Computed values

Formula	Space group	System	Theory	Remark	E_vac − E_F [eV]
ScLaSe2	-	(11-20)-oriented film, about 12 Å thick (on the ordered crystal's own axes), with Y for the outermost La	GGA-PBEsol	-	3.03
AgSr8(1 0 1) surface	I4/mmm, tetragonal	8.4 Å film	r2SCAN meta-GGA	-	2.50
AlAgZr	-	(001)-oriented film, about 11 Å thick (on the ordered crystal's own axes), with Au for the outermost Ag	HSE06 hybrid DFT	-	3.95
CuAuBa2(0 1 0) surface	Amm2, orthorhombic	9.1 Å film	HISS	-	2.67
Ru6Ti5As	-	(001)-oriented film, about 13 Å thick (on the ordered crystal's own axes), with Mn for the outermost Ti	HSE12s	-	4.27
AlSc4YN6(1 0 0) surface	C2/m, monoclinic	4.7 Å film	r2SCAN meta-GGA	-	3.05
AlZn2La3(1 1 0) surface	P4/mmm, tetragonal	5.2 Å film	BEEF-vdW	-	3.00
CrMoWC3(11-20) surface	P3m1, trigonal	5.7 Å film	r2SCAN+rVV10	-	4.53
Ge2Te3	P-31m, trigonal	two-dimensional (2D) nanosheet, 4 layers	HSE06 hybrid DFT	-	5.17
Nb2PdSi2	P4/mbm	(100) surface, 12.8 Å film	r2SCAN meta-GGA	-	3.76
MgNi4Ga3	R-3m	(10-10) surface, 4.7 Å film	GGA-PBEsol	doubtful: the cells may differ in a second way, such as a distortion that only some of them made, so their differences needn't come from the stated change	3.90
IrCu3	P4/nmm	(100) surface, 5.4 Å film	GGA-PBEsol	-	4.81
Mo2W2V7(1 0 0) surface	C2/m, monoclinic	16.2 Å film	r2SCAN meta-GGA	-	3.44
ZnPt3Ti2(1 0 0) surface	C2/m, monoclinic	4.1 Å film	HSE06 hybrid DFT	-	4.09
CuAgY(1 1 0) surface	I4mm, tetragonal	12.5 Å film	HSE06 hybrid DFT	-	3.49
Al6Ni2Co3Rh(0 0 1) surface	C2/m, monoclinic	18.3 Å film	HSEsol	doubtful	4.83